[r2SCAN+rVV10] α-AlF3(01-12) with one extra AlF3 formula unit, added Al atom (originally bonded to 5 F) carrying 1 NMe3, cell area 1.92 nm² (remark: a state may be metastable): Bader charge q of the aluminum atom = 2.61 e, total Bader charge of the ligands = 0.07 e, Δz of the Al atom (positive outward) = 0.75 Å, bond length from the Al atom to its nearest bonded surface atom = 1.80 Å, number of bonds still linking the Al atom to the surface = 2
[r2SCAN+rVV10] fluorinated α-phase Al2O3(0001) with 15.3 F per square nanometre, top Al atom (originally bonded to 3 O and 3 F) carrying 2 HCOO (the surface has 2 F fewer), cell area 1.37 nm²: Bader charge q of the aluminum atom = 2.61 e, total Bader charge of the ligands = -1.71 e, Δz of the Al atom (positive outward) = 0.04 Å, bond length from the Al atom to its nearest bonded surface atom = 1.77 Å, number of bonds still linking the Al atom to the surface = 4